Calculated properties

When the Ar interstitial in Sc₂YSbO₇ (space group Cmcm) is calculated with r²SCAN, against HSE06's band edges, the depth of the donor charge transition level from the CBM is 3.63 eV, the energy of the defect's acceptor level (E_VBM = 0) is 4.14 eV and the depth of the defect's deepest level from the nearer band edge is 1.71 eV. We ran G0W0@r²SCAN, with the vacuum from r²SCAN on the (201̄) facet of Sc₂Y₄O₉ (space group C2/m) and found that its IP (G0W0, most stable surface) is 7.89 eV and its depth of the G0W0 conduction band minimum below the vacuum level at the most stable surface is 1.77 eV. When the (110) surface of CuAu2Zn (space group Fm-3m) is calculated with RPBE, the adsorption energy of COOH calculated with the RPBE functional is 0.13 eV, the adsorption energy of HCOO calculated with the RPBE functional is -0.62 eV and the COOH adsorption energy minus HCOO adsorption energy using the RPBE functional is 0.75 eV. We ran r²SCAN on Pd₂SrSi₂ (space group I4/mmm) and found that its net spin moment is 0.00 μ_B/atom. We ran r²SCAN+U+rVV10 on the (101) facet of Cr₄Fe₂O₁₅ (space group C2) and found that its γ_surf is 0.30 J m-2. We ran r²SCAN on Hf₄ZnCdN₃ (space group P3m1) and found that its cell volume per atom is 14.4 Å³ per atom. We ran r²SCAN+rVV10 on silicon ditelluride (space group P2₁/c) and found that its D_calc is 4.41 g/cm3, its signed distance to the hull of all other phases (positive above) is 11 meV/atom and its cohesion energy is 3.35 eV per atom. As measured, SiTe2 (phase not stated) has a density of 4.39 g/cm³. When the (102) facet of Al₄InN₅ (space group P2₁) is calculated with r²SCAN, the γ_surf is 2.15 J m-2. When Fe4CoGa4 (space group I4/mmm) is calculated with r²SCAN, the cell volume per atom is 12.9 Å³ per atom. When TmBa₂₆O₂₆N (space group Imm2) is calculated with r²SCAN0 (remark: 4f levels left out), the computed VBM–CBM gap is 2.73 eV. When magnesium bichromate (space group R3̄m) is calculated with HSE, the computed smallest direct gap is 3.65 eV. We ran r²SCAN+rVV10 on the (111) facet of BiRhLi₂ (space group F4̄3m) and found that its γ_surf is 0.85 J m-2.